{"compound": "Bi₄SnCa₂", "space_group": "I4/mmm", "method": "r2SCAN+rVV10", "volume-specific absorption cross-section σ_abs/V of a small sphere in H₂O (400–700 nm) [μm²/μm³]": 22, "volume-specific absorption cross-section σ_abs/V of a small sphere in H₂O (700–1350 nm) [μm²/μm³]": 3.1}
{"compound": "Al₇Zr₆", "space_group": "R3̄m", "method": "DFT-r2SCAN", "volume-specific absorption cross-section σ_abs/V of a small sphere in H₂O (400–700 nm) [μm²/μm³]": 14, "volume-specific absorption cross-section σ_abs/V of a small sphere in H₂O (700–1350 nm) [μm²/μm³]": 3.8}
{"compound": "Al₂Au₁₀Ba", "space_group": "Fmmm", "method": "DFT-r2SCAN", "volume-specific absorption cross-section σ_abs/V of a small sphere in H₂O (400–700 nm) [μm²/μm³]": 21, "volume-specific absorption cross-section σ_abs/V of a small sphere in H₂O (700–1350 nm) [μm²/μm³]": 3.5}
{"compound": "Al₄InZn₃Ba₂", "space_group": "P4̄m2", "method": "DFT-r2SCAN", "volume-specific absorption cross-section σ_abs/V of a small sphere in H₂O (400–700 nm) [μm²/μm³]": 14, "volume-specific absorption cross-section σ_abs/V of a small sphere in H₂O (700–1350 nm) [μm²/μm³]": 7.0}
{"compound": "Ir₃Y₂Si", "space_group": "P6₃/mmc", "method": "DFT-r2SCAN", "volume-specific absorption cross-section σ_abs/V of a small sphere in H₂O (400–700 nm) [μm²/μm³]": 12, "volume-specific absorption cross-section σ_abs/V of a small sphere in H₂O (700–1350 nm) [μm²/μm³]": 5.0}
{"compound": "Al₂ScY₄", "space_group": "R3̄m", "method": "DFT-r2SCAN", "volume-specific absorption cross-section σ_abs/V of a small sphere in H₂O (400–700 nm) [μm²/μm³]": 20, "volume-specific absorption cross-section σ_abs/V of a small sphere in H₂O (700–1350 nm) [μm²/μm³]": 6.0}
{"compound": "SrIr2Ga2", "space_group": "P4/nmm", "method": "DFT-r2SCAN", "volume-specific absorption cross-section σ_abs/V of a small sphere in H₂O (400–700 nm) [μm²/μm³]": 16, "volume-specific absorption cross-section σ_abs/V of a small sphere in H₂O (700–1350 nm) [μm²/μm³]": 5.2}
{"compound": "Ca2AuAl3", "space_group": "P63/mmc", "method": "DFT-r2SCAN", "volume-specific absorption cross-section σ_abs/V of a small sphere in H₂O (400–700 nm) [μm²/μm³]": 15, "volume-specific absorption cross-section σ_abs/V of a small sphere in H₂O (700–1350 nm) [μm²/μm³]": 4.8}
{"compound": "In₃Rh₇", "space_group": "C2/m", "method": "DFT-r2SCAN", "volume-specific absorption cross-section σ_abs/V of a small sphere in H₂O (400–700 nm) [μm²/μm³]": 13, "volume-specific absorption cross-section σ_abs/V of a small sphere in H₂O (700–1350 nm) [μm²/μm³]": 3.0}
{"compound": "AlMg", "space_group": "Pmma", "method": "DFT-r2SCAN", "volume-specific absorption cross-section σ_abs/V of a small sphere in H₂O (400–700 nm) [μm²/μm³]": 4.5, "volume-specific absorption cross-section σ_abs/V of a small sphere in H₂O (700–1350 nm) [μm²/μm³]": 1.7}
{"compound": "V2Ir9Cu", "space_group": "P4/mmm", "method": "DFT-r2SCAN", "volume-specific absorption cross-section σ_abs/V of a small sphere in H₂O (400–700 nm) [μm²/μm³]": 6.6, "volume-specific absorption cross-section σ_abs/V of a small sphere in H₂O (700–1350 nm) [μm²/μm³]": 2.2}
{"compound": "2H-Ni₇La₂", "method": "DFT-r2SCAN", "volume-specific absorption cross-section σ_abs/V of a small sphere in H₂O (400–700 nm) [μm²/μm³]": 14, "volume-specific absorption cross-section σ_abs/V of a small sphere in H₂O (700–1350 nm) [μm²/μm³]": 3.9}
{"compound": "InTiHfN", "space_group": "P3̄m1", "method": "DFT-r2SCAN", "volume-specific absorption cross-section σ_abs/V of a small sphere in H₂O (400–700 nm) [μm²/μm³]": 14, "volume-specific absorption cross-section σ_abs/V of a small sphere in H₂O (700–1350 nm) [μm²/μm³]": 4.7}
{"compound": "HfNbSnB", "space_group": "P-3m1", "method": "DFT-r2SCAN", "volume-specific absorption cross-section σ_abs/V of a small sphere in H₂O (400–700 nm) [μm²/μm³]": 12, "volume-specific absorption cross-section σ_abs/V of a small sphere in H₂O (700–1350 nm) [μm²/μm³]": 5.5}
{"compound": "WNbTa", "space_group": "C2/m", "method": "DFT-r2SCAN", "volume-specific absorption cross-section σ_abs/V of a small sphere in H₂O (400–700 nm) [μm²/μm³]": 12, "volume-specific absorption cross-section σ_abs/V of a small sphere in H₂O (700–1350 nm) [μm²/μm³]": 4.9}
{"compound": "Ti₆GeTe₂", "space_group": "P6̄2m", "method": "DFT-r2SCAN", "volume-specific absorption cross-section σ_abs/V of a small sphere in H₂O (400–700 nm) [μm²/μm³]": 18, "volume-specific absorption cross-section σ_abs/V of a small sphere in H₂O (700–1350 nm) [μm²/μm³]": 4.0}